First-principles data

With DFT (PBEsol), we obtain for ZnNi4Sc in F-43m, No. 216 an energy of formation of -0.4 eV per atom.
Calculations on TiFe4Si3 in P4/mmm, No. 123 with r2SCAN meta-GGA yield an energy of formation of -0.4 eV per atom.
Calculations on GaAl2CuFe2 in I4/mmm, No. 139 with DFT (PBEsol) yield an energy of formation of -0.3 eV per atom.
Calculations on Zn2Mg2SSe2Te in Amm2, No. 38 with DFT (PBEsol) yield an energy of formation of -0.8 eV per atom.
Calculations on Zn4CdSe4Te in R3m, No. 160 with BEEF-vdW yield an energy of formation of -0.6 eV per atom.
With PBEsol+D3(BJ)+SOC, we obtain for Mg3Cd2Se5 in I-4m2, No. 119 (remark: doubtful: it includes the strain energy of another functional's geometry) an energy of formation of -0.9 eV per atom.
Calculations on MoWVSe6 in P3m1, No. 156 with HSE06 hybrid DFT (remark: doubtful: it includes the strain energy of another functional's geometry) yield an energy of formation of -0.7 eV per atom.
With BLYP, we obtain for NiFeBaP2 in F222, No. 22 (remark: doubtful: it includes the strain energy of another functional's geometry) an energy of formation of -0.7 eV per atom.
Calculations on Co2Pt5Zr in I4/mmm, No. 139 with DFT (PBEsol) yield an energy of formation of -0.5 eV per atom.
With rVV10, we obtain for C4H8N10S8 in P-1 an energy of formation of 0.2 eV per atom.
Calculations on Nb2SrSe6 in P-31m, No. 162 with DFT (PBEsol) yield an energy of formation of -0.9 eV per atom.
With DFT (PBEsol), we obtain for Ba5As2OSe in P4/mmm, No. 123 an energy of formation of -1.6 eV per atom.